At the r2SCAN+rVV10 level, AmBr2F (Cm) shows an average partial charge on americium by Bader partitioning of 2.07 e, an average partial charge on bromine by Bader partitioning of -0.64 e and an average partial charge on fluorine by Bader partitioning of -0.80 e.
At the r2SCAN level, InAu6Y2 (P-3m1) shows an average partial charge on yttrium by Bader partitioning of 1.89 e, an average partial charge on gold by Bader partitioning of -0.74 e and an average partial charge on indium by Bader partitioning of 0.68 e.
According to r2SCAN, Ir4MnZr2Si3 (P-4m2) has an average partial charge on zirconium by Bader partitioning of 1.82 e, an average partial charge on manganese by Bader partitioning of 0.72 e, an average partial charge on iridium by Bader partitioning of -2.07 e and an average partial charge on silicon by Bader partitioning of 1.31 e.
At the r2SCAN+rVV10 level, C4H8ClNO2S (P21/c) shows an average partial charge on carbon by Bader partitioning of 0.34 e, an average partial charge on hydrogen by Bader partitioning of 0.31 e, an average partial charge on oxygen by Bader partitioning of -1.25 e, an average partial charge on nitrogen by Bader partitioning of -1.36 e, an average partial charge on sulfur by Bader partitioning of 0.77 e and an average partial charge on chlorine by Bader partitioning of -0.74 e.
According to r2SCAN, FeRu5Ga4 (P4/mmm) has an average partial charge on iron by Bader partitioning of 0.59 e, an average partial charge on ruthenium by Bader partitioning of -0.55 e and an average partial charge on gallium by Bader partitioning of 0.55 e.
At the r2SCAN level, CaMgPtGa (C2/m) shows an average partial charge on calcium by Bader partitioning of 1.37 e, an average partial charge on magnesium by Bader partitioning of 1.17 e, an average partial charge on platinum by Bader partitioning of -2.50 e and an average partial charge on gallium by Bader partitioning of -0.04 e.
At the r2SCAN level, Rh3GdSi2 (P6/mmm) shows an average partial charge on gadolinium by Bader partitioning of 1.71 e, an average partial charge on rhodium by Bader partitioning of -0.95 e and an average partial charge on silicon by Bader partitioning of 0.57 e.
At the r2SCAN level, InZn2Pd5Ca2 (P4/mbm) shows an average partial charge on calcium by Bader partitioning of 1.39 e, an average partial charge on palladium by Bader partitioning of -0.71 e, an average partial charge on zinc by Bader partitioning of 0.16 e and an average partial charge on indium by Bader partitioning of 0.44 e.
According to r2SCAN, Al3ZnHf3 (C2/m) has an average partial charge on hafnium by Bader partitioning of 0.97 e, an average partial charge on zinc by Bader partitioning of -1.60 e and an average partial charge on aluminum by Bader partitioning of -0.44 e.
At the r2SCAN level, Zr12InSn3 (P4/mmm) shows an average partial charge on zirconium by Bader partitioning of 0.55 e, an average partial charge on indium by Bader partitioning of -1.50 e and an average partial charge on tin by Bader partitioning of -1.69 e.
At the r2SCAN level, AlPd2ScSr (I-4m2) shows an average partial charge on strontium by Bader partitioning of 1.35 e, an average partial charge on scandium by Bader partitioning of 1.50 e, an average partial charge on palladium by Bader partitioning of -1.93 e and an average partial charge on aluminum by Bader partitioning of 1.01 e.
According to r2SCAN, MnNiAs (F-43m) has an average partial charge on manganese by Bader partitioning of 0.88 e, an average partial charge on nickel by Bader partitioning of -0.34 e and an average partial charge on arsenic by Bader partitioning of -0.54 e.